With rev-vdW-DF2, we obtain for chlorine transfer from adsorbed SiClOCH(CH2N(CH3)2)(CH3) to the Ni/Si-terminated NiSi(111) surface leaving adsorbed SiOCH(CH2N(CH3)2)(CH3) a dTS(Si-Cl), breaking bond of 2.41 Å, an imaginary frequency of the transition state (magnitude, rigid slab) of 51 cm⁻¹, a Q_ads^TS (Bader, net) of -0.59 e and a change in forward activation energy on including zero-point energy of -0.02 eV.